Simulation summary

double perovskite strontium aluminum niobate, uniaxial [110] strain of -0.8% by PET-OMat-S (machine-learned potential) -> strain energy 0.621 meV atom⁻¹, uniaxial normal stress (compression negative) -2.057 GPa
MgZnSeTe [R3m], +1.6% equibiaxial strain in (0001), other strain components zero by SevenNet-l3i5 (machine-learned potential) -> strain energy 4.916 meV atom⁻¹, mean in-plane stress (negative in compression) 1.666 GPa
Te (tellurium) [P3_121], +1% [0001] uniaxial strain, lateral dimensions fixed by PBEsol (remark: doubtful: it relaxed to a cell whose proportions differ from the given one's by over 8%) -> strain energy 0.835 meV atom⁻¹, uniaxial normal stress (compression negative) 0.863 GPa
Sr2SiF8 [C2/m], uniaxial [001] strain of +1% by PBEsol -> strain energy 0.475 meV atom⁻¹, uniaxial normal stress (compression negative) 1.071 GPa
1:2 ordered perovskite barium calcium tantalate, [1-100], [11-20] shear strain component = +3% by PBEsol -> strain energy 3.278 meV atom⁻¹, shear stress 2.420 GPa
ZnTe [F-43m], -1.2% uniaxial strain along [001] by revTPSS -> strain energy 0.904 meV atom⁻¹, uniaxial normal stress (compression negative) -0.472 GPa
GeSi5 [Imm2], +1% uniaxial strain along [001] by PBEsol -> strain energy 0.745 meV atom⁻¹, uniaxial normal stress (compression negative) 1.187 GPa
MgBe2SeS2 [Cc], uniaxial [001] strain of -2.4% by r2SCAN+D4 -> strain energy 3.392 meV atom⁻¹, uniaxial normal stress (compression negative) -2.495 GPa
C (carbon) [Fd-3m], [110], [001] shear strain component = +4.5% by LCBOP (force field) -> strain energy 22.93 meV atom⁻¹, shear stress 30.37 GPa
Ga4AlP3As2 [R3m], -3% equibiaxial strain in (10-10) by MACE-MPA-0+D3(BJ) (machine-learned potential) -> strain energy 18.67 meV atom⁻¹, mean in-plane stress (negative in compression) -4.753 GPa
Pb3Sn3SeS5 [Cm], +1.5% equibiaxial strain in (100), other strain components zero by PBEsol -> strain energy 3.176 meV atom⁻¹, mean in-plane stress (negative in compression) 1.248 GPa
Cu3Sc3SiSe8 [P-4], -3.6% equibiaxial strain in (001) by r2SCAN+SOC -> strain energy 6.514 meV atom⁻¹, mean in-plane stress (negative in compression) -1.221 GPa
Cu2CdSiSTe2Se [Cm], +2.4% shear strain between [100] and [010] by PET-OMAD-S (machine-learned potential) -> strain energy 0.631 meV atom⁻¹, shear stress 0.343 GPa
NaLaRuH6 [F-43m], [001], [110] shear strain component = +4.5% by PET-OMAD-S (machine-learned potential) -> strain energy 1.452 meV atom⁻¹, shear stress 1.064 GPa
Co2SbAsS2 [P21], +3% uniaxial strain along [001] by LDA -> strain energy 12.41 meV atom⁻¹, uniaxial normal stress (compression negative) 8.756 GPa
tetragonal BaO2 [I4/mmm], +3.6% shear strain between [001] and [110] by r²SCAN -> strain energy 2.091 meV atom⁻¹, shear stress 1.120 GPa
ScGa2Al2N5 [R3m], +1% equibiaxial strain in (0001) by r²SCAN -> strain energy 2.982 meV atom⁻¹, mean in-plane stress (negative in compression) 4.058 GPa
Sc3Sb2Se [Immm], uniaxial [100] strain of -3.6% by PET-OMAD-S (machine-learned potential) -> strain energy 7.823 meV atom⁻¹, uniaxial normal stress (compression negative) -2.998 GPa
wurtzite CdSe [P63mc], -0.5% biaxial strain in the (10-10) plane by BEEF-vdW -> strain energy 0.404 meV atom⁻¹, mean in-plane stress (negative in compression) -0.299 GPa
Sr2OI2 [Ibam], +2% equibiaxial strain in (100) by r2SCAN+D4 -> strain energy 3.193 meV atom⁻¹, mean in-plane stress (negative in compression) 0.801 GPa
SnO2 (tin dioxide) [Pbca], +1% equibiaxial strain in (001) by r²SCAN -> strain energy 2.360 meV atom⁻¹, mean in-plane stress (negative in compression) 3.067 GPa
Cs2RbRhCl6 [Fm-3m], [110], [001] shear strain component = +4.5% by PBEsol -> strain energy 0.582 meV atom⁻¹, shear stress 0.132 GPa
Bi2O2Se (bismuth oxyselenide) [I4/mmm], +2% equibiaxial strain in (100) by r²SCAN -> strain energy 6.683 meV atom⁻¹, mean in-plane stress (negative in compression) 2.818 GPa
ZrWCoSi2 [I-4m2], -3% equibiaxial strain in (110) by SevenNet-l3i5 (machine-learned potential) -> strain energy 25.60 meV atom⁻¹, mean in-plane stress (negative in compression) -8.876 GPa